DFT results

Within rev-vdW-DF2, Ti(CH3NCH2)(N(CH3)2)Cl2 adsorbed on Si/Ti-terminated C54-TiSi2(131) (axes a < b < c) is found to have a smallest bond length between Ti of the adsorbate and Si of the surface of 2.60 angstrom, a minimum Ti-Ti bond length between adsorbate and surface of 3.04 angstrom, a smallest bond length between C of the adsorbate and Si of the surface of 1.95 angstrom, a smallest bond length between N of the adsorbate and Ti of the surface of 2.04 angstrom, a smallest bond length between C of the adsorbate and Ti of the surface of 2.56 angstrom and a smallest bond length between Cl of the adsorbate and Ti of the surface of 2.37 angstrom.
Ti(N(CH3)2)2 adsorbed on Si-terminated TiSi(210) (axes b < c < a) was studied in rev-vdW-DF2, where its smallest bond length between Ti of the adsorbate and Si of the surface equals 2.40 angstrom, its minimum Ti-Ti bond length between adsorbate and surface equals 2.86 angstrom, its smallest bond length between N of the adsorbate and Ti of the surface equals 2.22 angstrom, its maximum Ti-C bond length within the adsorbate equals 2.50 angstrom, its maximum Ti-N bond length within the adsorbate equals 2.08 angstrom and its maximum C-N bond length within the adsorbate equals 1.47 angstrom.